First-principles data

compound, space group, system, method, remark, result
CdZnSnGeO₆, "R3, no. 146", -, SevenNet-l3i5 (machine-learned potential), without LO-TO splitting, highest-frequency Γ mode without LO–TO splitting 612 cm-1
HfSTe, -, "free-standing 2D crystal, +2.4% in-plane biaxial strain", PBE, -, E(ε) − E(0) 9.891 meV/atom; mean normal membrane stress (tension positive) 1.662 N/m